Calculated properties

AlMoNiTa in F-43m, #216 was studied in HSE06 hybrid DFT, where its heat of formation equals -0.19 eV per atom.

Within MACE-MPA-0 (machine-learned potential), HgLaRh₄ in F-43m, #216 is found to have a heat of formation of -0.31 eV per atom.